First-principles data

Calculations on bis(ethylcyclopentadienyl)ruthenium adsorbed on a full inhibitor layer of 1-hexyne (bound by BuCCH → C6H9* + ½ H2; 6.3 per nm²), less one molecule per cell, on bare Ru(0001) surface (1.57 nm² cell) with r²SCAN+rVV10 yield a shortest distance from the molecule's H to an inhibitor's H of 2.35 Å, a height of the precursor's Ru above the undisturbed layer's top heavy atom of 3.5 Å and a net Bader charge of the adsorbed molecule of 0.01 e.